First-principles data

Formula; System; Method; Remark; Result
In-Zn-O in the amorphous phase (In:Zn at. ratio 5:1); O atom (neighbours In at 2.13 Å (which has 5 O), In at 2.21 Å (5 O), In at 2.22 Å (6 O), In at 2.23 Å (6 O)), defect-free quenched configuration #7, spectral broadening 1 eV, measured ZnO peak used as the energy calibration standard; LAK with a full core hole on r2SCAN geometries; "such values missed their lab check; a learned potential made the glass"; "onset of the O K-edge absorption (where the cross-section reaches 0.25 Mb) 531.50 eV; centroid of the O K-edge absorption (over 528 to 548 eV) 538.35 eV; peak energy of the O K-edge absorption (1st of 3 peaks) 533.2 eV; peak energy of the O K-edge absorption (2nd of 3 peaks) 539.1 eV; peak energy of the O K-edge absorption (3rd of 3 peaks) 543.9 eV"
H-terminated 4H-SiC(0001) (one H per surface Si atom); "band of the skeletal bend at N bonded to two C and Hf (mixed with the skeletal bend at Hf bonded to three N and Si; torsion of CH3 bonded to N; 2 modes per cell) at the reacting site after the step Si-H* + Hf(NMe2)4 → Si-Hf(NMe2)3* + HNMe2, 1.0 nm² per periodic cell"; rev-vdW-DF2; "the product may have lower forms; less sure, as it couples to atoms that were held"; harmonic wavenumber (intensity-weighted mean) 295 cm-1